Calculations on La2AgAuIn2Ga4 in C2 (+1.6% biaxial strain in the (001) plane, other dimensions held) with PBEsol (remark: without LO-TO splitting) yield a maximum zone-center phonon frequency (no LO-TO splitting) of 218 cm-1. With PET-OMat-S (machine-learned potential), we obtain for Hf2WN3 in #71 (remark: without LO-TO splitting) a maximum zone-center phonon frequency (no LO-TO splitting) of 520 cm-1. Calculations on RbIrSe2 in #164 with LDA (remark: without LO-TO splitting) yield a maximum zone-center phonon frequency (no LO-TO splitting) of 225 cm-1. With rigid-ion Morse (force field), we obtain for Ni2SnO4 in #227 (remark: not the ground state; without LO-TO splitting) a maximum zone-center phonon frequency (no LO-TO splitting) of 845 cm-1. Calculations on Hg2Cu3 in #12 with MACE-MPA-0 (machine-learned potential) (remark: without LO-TO splitting) yield a maximum zone-center phonon frequency (no LO-TO splitting) of 175 cm-1. Calculations on CaZrIr2 in P4/mmm (-3% biaxial strain in the (001) plane) with MACE-MPA-0 (machine-learned potential) (remark: without LO-TO splitting) yield a maximum zone-center phonon frequency (no LO-TO splitting) of 235 cm-1. Calculations on ordered Hg0.25Cd0.75Te in #38 with HSE06 (remark: without LO-TO splitting) yield a maximum zone-center phonon frequency (no LO-TO splitting) of 142 cm-1. With PBEsol, we obtain for Mg2SeTe in P3m1 (remark: without LO-TO splitting) a maximum zone-center phonon frequency (no LO-TO splitting) of 292 cm-1.